Calculated properties

According to r2SCAN+D3(BJ)+SOC, TaNbCSe2 (space group C2/m) (remark: doubtful: it includes the strain energy of another functional's geometry) has an energy relative to the composition-weighted average of Nb₂CSe₂ and Ta₂CSe₂ in their R3̄m forms of -1.915 meV/atom.